ordered Mg0.2Zn0.8Te (I-4m2) by vdW-DF2 -> volume 33.0 Å³ per atom
Ca3Y2ScPt6 (C2) by r²SCAN+SOC -> volume 21.7 Å³ per atom
TiCo3Ga4 (P4/mmm) by HSE06 -> volume 12.5 Å³ per atom
Ba4AsBiO (I4mm) by r²SCAN+D3(BJ)-ATM -> volume 35.2 Å³ per atom
VWSe3Te (P3m1) by r²SCAN+D3(BJ) -> volume 21.6 Å³ per atom
tetragonal ErSi2 by PBEsol -> volume 18.1 Å³ per atom
TiNbB4 (Pmmm), 1 + 1 superlattice by AM05 -> volume 8.7 Å³ per atom
Pt2Pd2Mg (Immm) by PET-OMat-S (machine-learned potential) -> volume 15.6 Å³ per atom